formula	symmetry	system	theory	result
ZnCdS2	Pmmn	2 + 2 superlattice	r2SCAN	ρ_calc 5.486 g/cm^3; ⟨dNN⟩ 2.551 Å; cell length a 3.686 Å; b 5.316 Å; lattice parameter c 7.474 Å; Cd–neighbour distance averaged over the 6 closest atoms 2.703 Å
Ag2CuAuPd2Sn2	Pm	1 + 1 superlattice	PBEsol	ρ_calc 11.41 g/cm^3; ⟨dNN⟩ 2.716 Å; cell length a 5.280 Å; b 4.490 Å; lattice parameter c 5.697 Å; conventional unit-cell parameter β 93.41 °